| crystal | symmetry | theory | remark | enthalpy of mixing ΔH_mix with respect to pure Fd-3m carbon and Fd-3m germanium [meV/atom] |
|---|---|---|---|---|
| GeC3 | P-4m2 | LDA | doubtful: the cell and its end members may not have kept one structure | 807.2 |